Relaxed structures from a DFT study of Mo substituting for Al at the coincidence interface of NiAl(110) with N-terminated wurtzite AlN(000-1)

They can include metastable forms and reference structures, such as a clean host or a free molecule. Learned potentials proposed many of the starting structures, and made any amorphous part.

A slab (Al97MoN44Ni54, net moment 6.8 μB), relaxed in r2SCAN with the first 38 atoms held:
196
Lattice="0 8.0993 0 -11.4542 0 0 0 0 35.66" pbc="T T F"
N -9.78 0.406 13.835
N -4.585 1.871 13.835
N -7.696 2.583 13.781
N -10.831 3.317 13.76
N -2.509 4.079 13.802
N -5.62 4.825 13.829
N -8.712 5.543 13.826
N -0.382 6.274 13.809
N -3.549 7.023 13.772
N -6.683 7.758 13.758
N -1.451 1.138 13.863
Al -2.155 5.847 14.304
Al -3.206 0.655 14.429
Al -6.334 1.389 14.372
Al -9.443 2.183 14.405
Al -10.458 5.036 14.375
Al -5.301 6.611 14.374
Al -1.115 2.923 14.454
Al -4.247 3.633 14.496
Al -7.349 4.309 14.469
Al -8.4 7.311 14.474
Al -0.059 8.02 14.504
Ni -9.267 3.592 16.743
Ni -6.362 7.704 16.664
Ni -3.523 7.71 16.779
Al -7.821 1.606 16.923
Al -4.938 1.633 16.898
Al -2.098 1.623 16.938
Ni -6.432 3.643 16.889
Ni -0.684 3.629 16.87
Ni -3.584 3.658 16.941
Ni -9.199 7.661 16.92
Al -10.706 1.596 16.952
Al -10.674 5.668 17.004
Al -7.819 5.661 16.959
Al -4.978 5.652 16.973
Al -2.094 5.662 17.019
Ni -0.631 7.693 16.954
N -6.326 1.444 6.546
N -4.243 3.665 6.54
N -10.491 5.133 6.515
N -0.078 8.073 6.5
N -3.202 0.723 6.624
N -9.449 2.194 6.629
N -1.124 2.918 6.631
N -7.366 4.394 6.619
N -2.156 5.873 6.64
N -5.283 6.605 6.553
N -8.406 7.347 6.626
Al -9.85 0.407 6.948
Al -1.403 1.105 6.947
Al -4.621 1.937 6.921
Al -5.57 4.858 6.919
Al -0.35 6.331 6.904
Al -6.606 7.797 6.928
Al -7.655 2.588 6.962
Al -10.818 3.434 6.965
Al -2.547 4.087 6.973
Al -8.801 5.559 6.952
Al -3.588 7.039 6.977
N -9.772 0.4 8.892
N -1.465 1.147 8.892
N -4.56 1.859 8.894
N -7.714 2.622 8.901
N -10.828 3.327 8.91
N -2.482 4.087 8.911
N -5.63 4.804 8.892
N -8.729 5.556 8.896
N -0.418 6.29 8.902
N -3.518 7.028 8.921
N -6.675 7.759 8.904
Al -3.197 0.696 9.441
Al -6.317 1.422 9.38
Al -9.447 2.153 9.433
Al -1.122 2.892 9.439
Al -4.247 3.627 9.395
Al -7.361 4.376 9.435
Al -10.489 5.109 9.389
Al -2.142 5.844 9.442
Al -5.292 6.57 9.381
Al -8.406 7.315 9.431
Al -0.08 8.052 9.394
N -6.322 1.446 11.326
N -9.449 2.172 11.346
N -4.25 3.654 11.337
N -10.48 5.123 11.338
N -5.29 6.594 11.326
N -8.425 7.333 11.349
N -0.082 8.081 11.344
N -3.198 0.718 11.366
N -1.13 2.911 11.353
N -7.366 4.388 11.355
N -2.156 5.861 11.37
Al -6.671 7.783 11.837
Al -9.792 0.42 11.903
Al -1.453 1.159 11.92
Al -4.584 1.901 11.886
Al -7.701 2.623 11.862
Al -10.831 3.36 11.854
Al -2.51 4.093 11.883
Al -5.62 4.838 11.889
Al -8.735 5.574 11.894
Al -0.396 6.315 11.871
Al -3.549 7.052 11.851
Ni -9.238 1.585 18.946
Ni -6.386 1.629 18.948
Al -10.669 3.628 18.892
Al -7.839 3.628 18.891
Al -4.98 3.64 18.931
Al -2.099 3.641 18.926
Al -10.67 7.684 18.942
Al -7.788 7.686 18.893
Al -4.974 7.697 18.854
Al -2.122 7.694 18.912
Ni -3.55 1.633 18.976
Ni -0.674 1.608 18.973
Ni -6.4 5.647 19.006
Ni -9.223 5.663 18.997
Ni -3.561 5.669 18.974
Ni -0.653 5.665 18.977
Ni -9.245 3.633 20.928
Ni -0.658 3.637 20.932
Ni -6.384 7.688 20.928
Ni -3.545 7.69 20.938
Al -10.68 1.611 20.956
Al -7.819 1.608 20.958
Al -4.967 1.613 20.966
Al -2.104 1.612 20.972
Ni -6.402 3.638 20.977
Ni -3.537 3.64 20.972
Al -10.68 5.66 20.981
Al -7.823 5.663 20.998
Al -4.963 5.665 20.989
Al -2.101 5.665 20.982
Ni -9.239 7.687 20.978
Ni -0.672 7.688 20.966
Ni -9.251 1.593 22.97
Ni -6.39 1.621 22.965
Ni -3.545 1.624 22.981
Ni -0.656 1.601 22.969
Al -10.677 3.635 22.968
Al -7.839 3.633 22.992
Al -4.976 3.637 23.006
Al -2.073 3.639 22.982
Ni -6.39 5.643 23.006
Ni -3.537 5.646 23.004
Ni -9.261 5.672 23.023
Ni -0.651 5.668 23.004
Al -10.684 7.683 22.989
Al -7.809 7.684 22.993
Al -4.964 7.685 22.997
Al -2.118 7.682 22.997
Al -10.68 1.63 24.992
Al -7.81 1.606 24.989
Al -4.984 1.613 25.036
Al -2.104 1.607 24.951
Ni -9.254 3.631 25.012
Ni -6.436 3.642 25.038
Ni -3.526 3.644 24.972
Ni -0.611 3.632 25.015
Al -7.819 5.666 25.019
Al -2.089 5.675 24.998
Ni -9.261 7.684 25.031
Ni -6.404 7.689 25.029
Ni -0.631 7.684 25.009
Al -10.675 5.632 25.062
Al -4.976 5.676 25.054
Ni -3.586 7.693 25.084
Ni -9.279 1.584 26.91
Ni -0.686 1.627 26.91
Ni -3.457 1.62 26.98
Al -4.925 3.661 26.974
Al -2.058 3.656 26.954
Ni -9.204 5.713 27.01
Ni -3.465 5.689 27.029
Ni -0.656 5.684 27.016
Al -2.07 7.702 26.997
Ni -6.441 1.654 27.055
Al -7.962 3.571 27.133
Ni -10.606 3.656 27.109
Ni -6.478 5.682 27.081
Al -10.642 7.694 27.11
Al -7.842 7.737 27.117
Mo -5.041 7.708 27.213
Al -10.753 1.828 28.814
Ni -6.215 3.705 28.883
Ni -3.463 3.671 28.905
Ni -0.816 3.684 28.896
Ni -0.729 7.73 28.914
Al -4.898 1.674 29.026
Al -10.661 5.516 28.958
Ni -3.447 7.716 28.975
Al -7.912 5.402 29.077
Al -4.915 5.666 29.089
Al -2.079 1.638 29.157
Al -2.065 5.712 29.19

A slab (Al97MoN44Ni54, net moment 6.8 μB), relaxed in r2SCAN with the first 38 atoms held:
196
Lattice="0 8.0993 0 -11.4542 0 0 0 0 35.66" pbc="T T F"
N -9.78 0.406 13.835
N -4.585 1.871 13.835
N -7.696 2.583 13.781
N -10.831 3.317 13.76
N -2.509 4.079 13.802
N -5.62 4.825 13.829
N -8.712 5.543 13.826
N -0.382 6.274 13.809
N -3.549 7.023 13.772
N -6.683 7.758 13.758
N -1.451 1.138 13.863
Al -2.155 5.847 14.304
Al -3.206 0.655 14.429
Al -6.334 1.389 14.372
Al -9.443 2.183 14.405
Al -10.458 5.036 14.375
Al -5.301 6.611 14.374
Al -1.115 2.923 14.454
Al -4.247 3.633 14.496
Al -7.349 4.309 14.469
Al -8.4 7.311 14.474
Al -0.059 8.02 14.504
Ni -9.267 3.592 16.743
Ni -6.362 7.704 16.664
Ni -3.523 7.71 16.779
Al -7.821 1.606 16.923
Al -4.938 1.633 16.898
Al -2.098 1.623 16.938
Ni -6.432 3.643 16.889
Ni -0.684 3.629 16.87
Ni -3.584 3.658 16.941
Ni -9.199 7.661 16.92
Al -10.706 1.596 16.952
Al -10.674 5.668 17.004
Al -7.819 5.661 16.959
Al -4.978 5.652 16.973
Al -2.094 5.662 17.019
Ni -0.631 7.693 16.954
N -6.326 1.444 6.547
N -4.243 3.665 6.54
N -10.491 5.133 6.516
N -0.078 8.073 6.5
N -3.202 0.722 6.624
N -9.449 2.194 6.63
N -1.124 2.918 6.631
N -7.367 4.394 6.619
N -2.156 5.873 6.639
N -5.283 6.605 6.552
N -8.406 7.347 6.626
Al -9.85 0.407 6.948
Al -1.403 1.105 6.947
Al -4.621 1.936 6.921
Al -5.57 4.858 6.919
Al -0.35 6.331 6.904
Al -6.606 7.796 6.928
Al -7.655 2.588 6.962
Al -10.819 3.434 6.965
Al -2.547 4.087 6.973
Al -8.801 5.559 6.952
Al -3.589 7.039 6.976
N -9.772 0.4 8.892
N -1.465 1.147 8.892
N -4.56 1.859 8.895
N -7.714 2.622 8.902
N -10.828 3.327 8.91
N -2.482 4.087 8.911
N -5.63 4.804 8.892
N -8.729 5.556 8.896
N -0.418 6.29 8.902
N -3.518 7.028 8.92
N -6.675 7.759 8.904
Al -3.197 0.696 9.441
Al -6.317 1.422 9.38
Al -9.447 2.153 9.433
Al -1.122 2.892 9.439
Al -4.247 3.627 9.395
Al -7.361 4.376 9.434
Al -10.489 5.109 9.389
Al -2.142 5.844 9.442
Al -5.292 6.57 9.381
Al -8.406 7.314 9.431
Al -0.08 8.052 9.394
N -6.322 1.446 11.326
N -9.449 2.172 11.346
N -4.25 3.654 11.337
N -10.48 5.123 11.338
N -5.29 6.594 11.326
N -8.425 7.332 11.349
N -0.082 8.081 11.344
N -3.198 0.718 11.365
N -1.13 2.911 11.353
N -7.366 4.388 11.355
N -2.156 5.861 11.37
Al -6.671 7.782 11.837
Al -9.792 0.42 11.903
Al -1.453 1.158 11.92
Al -4.584 1.901 11.886
Al -7.701 2.623 11.862
Al -10.831 3.36 11.855
Al -2.51 4.093 11.883
Al -5.62 4.838 11.889
Al -8.735 5.574 11.894
Al -0.396 6.315 11.871
Al -3.549 7.052 11.851
Ni -9.236 1.587 18.942
Ni -6.387 1.63 18.947
Al -10.668 3.63 18.894
Al -7.837 3.629 18.895
Al -4.981 3.642 18.934
Al -2.099 3.643 18.926
Al -10.667 7.684 18.94
Al -7.788 7.687 18.891
Al -4.978 7.698 18.853
Al -2.123 7.695 18.908
Ni -3.552 1.632 18.974
Ni -0.674 1.608 18.97
Ni -9.22 5.661 18.998
Ni -6.402 5.65 19.007
Ni -3.562 5.672 18.976
Ni -0.652 5.669 18.979
Ni -9.242 3.633 20.936
Ni -0.66 3.639 20.934
Ni -6.388 7.686 20.93
Ni -3.553 7.691 20.924
Al -10.674 1.614 20.951
Al -7.815 1.612 20.959
Al -4.973 1.615 20.966
Al -2.108 1.614 20.963
Ni -6.4 3.641 20.984
Ni -3.541 3.643 20.977
Al -10.678 5.661 20.983
Al -7.824 5.661 21.006
Al -4.966 5.665 20.996
Al -2.1 5.668 20.98
Ni -9.231 7.687 20.971
Ni -0.668 7.695 20.956
Ni -0.659 1.598 22.946
Ni -9.243 1.596 22.967
Ni -6.39 1.623 22.979
Ni -3.548 1.612 22.972
Al -10.672 3.638 22.964
Al -7.845 3.637 23.003
Al -4.964 3.64 23.017
Al -2.083 3.641 22.982
Ni -6.395 5.644 23.021
Ni -9.265 5.673 23.039
Ni -3.53 5.659 23.008
Ni -0.654 5.68 23.009
Al -10.681 7.685 22.977
Al -7.806 7.687 23
Al -4.974 7.686 22.988
Al -2.112 7.684 22.98
Al -2.108 1.613 24.948
Al -10.678 1.631 24.97
Al -7.818 1.62 24.994
Al -4.978 1.634 25.027
Ni -9.269 3.641 25.046
Ni -0.631 3.61 24.976
Ni -6.441 3.659 25.043
Ni -3.484 3.653 25.035
Al -7.831 5.672 25.033
Al -4.968 5.674 25.038
Al -2.074 5.673 25.029
Ni -9.263 7.688 25.019
Ni -3.566 7.696 25.01
Ni -0.634 7.686 24.981
Al -10.699 5.628 25.082
Ni -6.396 7.699 25.059
Ni -9.303 1.62 26.918
Ni -0.665 1.58 26.877
Ni -6.447 1.687 27.032
Ni -3.481 1.65 26.987
Al -4.927 3.675 26.985
Ni -9.216 5.724 27.027
Ni -6.459 5.693 27.047
Ni -3.521 5.713 27.037
Al -2.093 7.722 26.98
Ni -10.716 3.685 27.128
Mo -1.967 3.68 27.103
Ni -0.633 5.774 27.097
Al -10.608 7.719 27.12
Al -5.035 7.739 27.12
Al -7.839 7.763 27.102
Al -7.948 3.582 27.154
Al -10.789 1.859 28.845
Ni -6.199 3.766 28.894
Ni -3.488 7.774 28.901
Ni -0.713 7.786 28.903
Al -4.929 1.689 29.034
Ni -3.492 3.725 28.964
Al -7.904 5.445 29.046
Al -10.641 5.6 29.046
Ni -0.813 3.779 29.129
Al -4.921 5.759 29.116
Al -2.106 1.651 29.159
Al -2.114 5.82 29.208

A slab (Al97MoN44Ni54, net moment 6.8 μB), relaxed in r2SCAN with the first 38 atoms held:
196
Lattice="0 8.0993 0 -11.4542 0 0 0 0 35.66" pbc="T T F"
N -9.78 0.406 13.835
N -4.585 1.871 13.835
N -7.696 2.583 13.781
N -10.831 3.317 13.76
N -2.509 4.079 13.802
N -5.62 4.825 13.829
N -8.712 5.543 13.826
N -0.382 6.274 13.809
N -3.549 7.023 13.772
N -6.683 7.758 13.758
N -1.451 1.138 13.863
Al -2.155 5.847 14.304
Al -3.206 0.655 14.429
Al -6.334 1.389 14.372
Al -9.443 2.183 14.405
Al -10.458 5.036 14.375
Al -5.301 6.611 14.374
Al -1.115 2.923 14.454
Al -4.247 3.633 14.496
Al -7.349 4.309 14.469
Al -8.4 7.311 14.474
Al -0.059 8.02 14.504
Ni -9.267 3.592 16.743
Ni -6.362 7.704 16.664
Ni -3.523 7.71 16.779
Al -7.821 1.606 16.923
Al -4.938 1.633 16.898
Al -2.098 1.623 16.938
Ni -6.432 3.643 16.889
Ni -0.684 3.629 16.87
Ni -3.584 3.658 16.941
Ni -9.199 7.661 16.92
Al -10.706 1.596 16.952
Al -10.674 5.668 17.004
Al -7.819 5.661 16.959
Al -4.978 5.652 16.973
Al -2.094 5.662 17.019
Ni -0.631 7.693 16.954
N -6.326 1.444 6.546
N -4.243 3.665 6.54
N -10.491 5.133 6.515
N -0.078 8.073 6.5
N -3.202 0.723 6.624
N -9.449 2.194 6.629
N -1.124 2.918 6.631
N -7.366 4.394 6.619
N -2.156 5.873 6.64
N -5.283 6.606 6.553
N -8.406 7.347 6.626
Al -9.85 0.407 6.948
Al -1.402 1.105 6.947
Al -4.621 1.937 6.921
Al -5.57 4.858 6.919
Al -0.35 6.331 6.904
Al -6.606 7.797 6.928
Al -7.655 2.588 6.962
Al -10.818 3.434 6.965
Al -2.547 4.087 6.974
Al -8.801 5.559 6.953
Al -3.588 7.039 6.977
N -9.772 0.4 8.892
N -1.465 1.147 8.892
N -4.56 1.859 8.895
N -7.714 2.622 8.901
N -10.828 3.327 8.91
N -2.481 4.087 8.912
N -5.63 4.804 8.892
N -8.729 5.556 8.896
N -0.418 6.29 8.902
N -3.518 7.028 8.921
N -6.676 7.759 8.904
Al -3.197 0.696 9.441
Al -6.317 1.422 9.38
Al -9.447 2.153 9.433
Al -1.122 2.893 9.439
Al -4.247 3.627 9.395
Al -7.361 4.376 9.434
Al -10.489 5.109 9.389
Al -2.142 5.844 9.442
Al -5.292 6.57 9.38
Al -8.406 7.315 9.431
Al -0.08 8.052 9.394
N -6.322 1.446 11.326
N -9.449 2.172 11.346
N -4.25 3.654 11.337
N -10.48 5.123 11.338
N -5.29 6.594 11.326
N -8.425 7.333 11.349
N -0.082 8.081 11.344
N -3.198 0.718 11.366
N -1.13 2.911 11.353
N -7.366 4.388 11.355
N -2.156 5.861 11.37
Al -6.671 7.783 11.837
Al -9.792 0.42 11.903
Al -1.453 1.159 11.92
Al -4.584 1.901 11.886
Al -7.701 2.623 11.862
Al -10.831 3.36 11.855
Al -2.51 4.093 11.882
Al -5.62 4.838 11.889
Al -8.735 5.574 11.894
Al -0.396 6.315 11.871
Al -3.549 7.052 11.851
Al -4.976 7.699 18.849
Ni -9.237 1.588 18.945
Ni -6.386 1.629 18.949
Al -10.669 3.629 18.894
Al -7.838 3.629 18.894
Al -4.98 3.642 18.935
Al -2.1 3.642 18.927
Al -10.669 7.685 18.939
Al -7.789 7.687 18.891
Al -2.121 7.695 18.909
Ni -3.55 1.632 18.975
Ni -0.675 1.609 18.972
Ni -9.22 5.661 18.994
Ni -6.401 5.653 19.004
Ni -3.562 5.674 18.976
Ni -0.653 5.666 18.977
Ni -9.245 3.634 20.936
Ni -0.661 3.637 20.936
Ni -6.386 7.689 20.923
Ni -3.547 7.692 20.924
Al -10.68 1.614 20.954
Al -7.82 1.611 20.959
Al -4.967 1.614 20.965
Al -2.103 1.616 20.968
Ni -6.4 3.636 20.985
Ni -3.537 3.644 20.984
Al -10.681 5.659 20.979
Al -7.822 5.661 21
Al -4.965 5.665 20.99
Al -2.099 5.665 20.979
Ni -9.238 7.688 20.97
Ni -0.669 7.69 20.959
Ni -9.255 1.595 22.97
Ni -6.388 1.606 22.968
Ni -3.541 1.614 22.974
Ni -0.657 1.601 22.966
Al -10.679 3.637 22.971
Al -7.84 3.634 22.997
Al -4.972 3.636 23.02
Al -2.079 3.64 22.994
Ni -6.389 5.649 23.009
Ni -9.265 5.67 23.019
Ni -3.535 5.654 23.001
Ni -0.654 5.672 23.006
Al -10.683 7.684 22.98
Al -7.81 7.683 22.989
Al -4.967 7.683 22.985
Al -2.109 7.684 22.978
Al -10.681 1.642 24.993
Al -7.82 1.606 24.983
Al -4.98 1.632 25.023
Al -2.102 1.613 24.95
Ni -9.254 3.633 25.02
Ni -3.526 3.642 25.038
Ni -0.618 3.635 25.013
Al -7.826 5.68 25.015
Al -2.086 5.676 25.002
Ni -9.268 7.685 25.016
Ni -6.389 7.7 25.025
Ni -3.561 7.693 25.006
Ni -0.628 7.689 25.004
Ni -6.462 3.65 25.073
Al -10.677 5.627 25.063
Al -4.975 5.665 25.052
Ni -9.276 1.588 26.917
Ni -0.684 1.625 26.913
Ni -3.472 1.645 26.989
Ni -6.453 1.676 27.019
Al -2.038 3.676 26.979
Ni -9.205 5.729 27.012
Ni -3.484 5.713 27.039
Ni -0.649 5.718 27.027
Al -2.074 7.717 26.974
Ni -10.617 3.672 27.126
Mo -4.984 3.667 27.108
Ni -6.485 5.68 27.074
Al -10.634 7.709 27.103
Al -7.836 7.746 27.104
Al -5.026 7.722 27.103
Al -7.977 3.585 27.177
Al -10.748 1.844 28.82
Ni -0.821 3.707 28.934
Ni -3.454 7.752 28.904
Ni -0.72 7.757 28.899
Al -4.887 1.634 29.039
Ni -3.437 3.709 28.967
Ni -6.225 3.794 29.026
Al -10.661 5.527 28.97
Al -7.923 5.512 29.094
Al -4.894 5.801 29.119
Al -2.081 1.655 29.175
Al -2.068 5.752 29.201

A slab (Al97MoN44Ni54, net moment 6.8 μB), relaxed in r2SCAN with the first 38 atoms held:
196
Lattice="0 8.0993 0 -11.4542 0 0 0 0 35.66" pbc="T T F"
N -9.78 0.406 13.835
N -4.585 1.871 13.835
N -7.696 2.583 13.781
N -10.831 3.317 13.76
N -2.509 4.079 13.802
N -5.62 4.825 13.829
N -8.712 5.543 13.826
N -0.382 6.274 13.809
N -3.549 7.023 13.772
N -6.683 7.758 13.758
N -1.451 1.138 13.863
Al -2.155 5.847 14.304
Al -3.206 0.655 14.429
Al -6.334 1.389 14.372
Al -9.443 2.183 14.405
Al -10.458 5.036 14.375
Al -5.301 6.611 14.374
Al -1.115 2.923 14.454
Al -4.247 3.633 14.496
Al -7.349 4.309 14.469
Al -8.4 7.311 14.474
Al -0.059 8.02 14.504
Ni -9.267 3.592 16.743
Ni -6.362 7.704 16.664
Ni -3.523 7.71 16.779
Al -7.821 1.606 16.923
Al -4.938 1.633 16.898
Al -2.098 1.623 16.938
Ni -6.432 3.643 16.889
Ni -0.684 3.629 16.87
Ni -3.584 3.658 16.941
Ni -9.199 7.661 16.92
Al -10.706 1.596 16.952
Al -10.674 5.668 17.004
Al -7.819 5.661 16.959
Al -4.978 5.652 16.973
Al -2.094 5.662 17.019
Ni -0.631 7.693 16.954
N -6.326 1.444 6.547
N -4.243 3.665 6.54
N -10.491 5.133 6.515
N -0.078 8.073 6.5
N -3.202 0.723 6.624
N -9.45 2.194 6.63
N -1.124 2.918 6.631
N -7.367 4.394 6.619
N -2.156 5.873 6.639
N -5.283 6.605 6.552
N -8.406 7.347 6.626
Al -9.85 0.407 6.948
Al -1.403 1.105 6.947
Al -4.621 1.936 6.921
Al -5.57 4.859 6.919
Al -0.35 6.331 6.904
Al -6.605 7.796 6.928
Al -7.656 2.588 6.962
Al -10.819 3.434 6.965
Al -2.547 4.087 6.973
Al -8.801 5.559 6.952
Al -3.588 7.039 6.976
N -9.772 0.399 8.892
N -1.465 1.147 8.892
N -4.561 1.859 8.895
N -7.714 2.622 8.902
N -10.828 3.327 8.91
N -2.482 4.087 8.911
N -5.63 4.804 8.892
N -8.729 5.556 8.896
N -0.418 6.29 8.902
N -3.518 7.028 8.92
N -6.675 7.759 8.904
Al -3.197 0.696 9.441
Al -6.317 1.422 9.38
Al -9.447 2.153 9.433
Al -1.122 2.892 9.439
Al -4.247 3.627 9.395
Al -7.361 4.376 9.434
Al -10.489 5.109 9.389
Al -2.142 5.844 9.442
Al -5.292 6.57 9.38
Al -8.406 7.314 9.431
Al -0.08 8.052 9.394
N -6.322 1.446 11.326
N -9.449 2.172 11.346
N -4.25 3.654 11.337
N -10.48 5.123 11.338
N -5.29 6.594 11.326
N -8.425 7.332 11.349
N -0.082 8.081 11.344
N -3.198 0.718 11.365
N -1.13 2.911 11.353
N -7.366 4.388 11.355
N -2.156 5.861 11.37
Al -6.671 7.782 11.837
Al -9.792 0.419 11.903
Al -1.453 1.158 11.92
Al -4.584 1.901 11.886
Al -7.701 2.623 11.862
Al -10.831 3.36 11.855
Al -2.51 4.093 11.882
Al -5.62 4.839 11.889
Al -8.735 5.573 11.894
Al -0.396 6.315 11.871
Al -3.549 7.052 11.851
Ni -9.241 1.585 18.947
Ni -6.387 1.628 18.948
Al -10.669 3.628 18.891
Al -7.84 3.628 18.89
Al -4.981 3.641 18.931
Al -2.097 3.641 18.922
Al -10.671 7.684 18.943
Al -7.79 7.687 18.895
Al -4.974 7.698 18.856
Al -2.121 7.694 18.914
Ni -3.547 1.634 18.976
Ni -0.673 1.61 18.974
Ni -6.403 5.649 19.003
Ni -9.225 5.662 18.996
Ni -3.559 5.67 18.975
Ni -0.652 5.664 18.976
Ni -9.249 3.633 20.927
Ni -0.657 3.637 20.927
Ni -6.386 7.688 20.93
Ni -3.543 7.691 20.942
Al -10.682 1.612 20.961
Al -7.822 1.608 20.958
Al -4.967 1.612 20.965
Al -2.101 1.614 20.972
Ni -6.404 3.638 20.971
Ni -3.534 3.643 20.962
Al -10.682 5.661 20.985
Al -7.827 5.664 20.997
Al -4.964 5.668 20.986
Al -2.096 5.667 20.981
Ni -9.243 7.688 20.983
Ni -0.669 7.69 20.973
Ni -9.256 1.598 22.973
Ni -6.391 1.623 22.966
Ni -3.535 1.623 22.979
Ni -0.66 1.608 22.98
Al -10.679 3.637 22.973
Al -7.843 3.633 22.981
Al -4.971 3.637 22.986
Al -2.077 3.641 22.979
Ni -6.396 5.642 23.001
Ni -3.527 5.649 22.996
Ni -9.265 5.671 23.028
Ni -0.653 5.666 23.012
Al -10.684 7.685 22.999
Al -7.809 7.686 22.994
Al -4.968 7.686 22.989
Al -2.108 7.685 23.008
Al -10.676 1.649 25.015
Al -7.813 1.604 24.984
Al -4.987 1.625 25.009
Al -2.109 1.599 24.979
Ni -9.233 3.632 25.011
Ni -6.442 3.648 25.023
Ni -3.529 3.645 24.964
Ni -0.647 3.635 24.99
Al -7.819 5.676 25.015
Al -4.979 5.668 25.015
Al -2.096 5.685 25.022
Ni -9.252 7.686 25.029
Ni -6.399 7.695 25.04
Ni -0.605 7.685 25.048
Al -10.673 5.618 25.082
Ni -3.583 7.691 25.064
Ni -9.248 1.588 26.93
Ni -3.555 1.617 26.993
Ni -6.431 1.677 27.027
Ni -0.677 1.652 26.953
Al -4.951 3.661 26.967
Al -2.1 3.67 26.957
Ni -9.164 5.715 27.022
Ni -6.441 5.661 27.04
Ni -3.594 5.715 27.035
Ni -10.599 3.672 27.08
Ni -0.643 5.689 27.059
Al -10.603 7.702 27.135
Al -7.818 7.744 27.104
Al -5.061 7.72 27.136
Mo -2.075 7.708 27.089
Al -7.946 3.57 27.151
Al -10.705 1.872 28.847
Ni -6.206 3.73 28.897
Ni -3.514 3.679 28.908
Ni -0.811 3.687 28.87
Al -10.628 5.474 28.988
Ni -3.51 7.732 28.975
Ni -0.682 7.727 28.976
Al -4.952 1.646 29.06
Al -2.107 1.681 29.14
Al -7.88 5.443 29.052
Al -4.941 5.726 29.142
Al -2.107 5.675 29.172
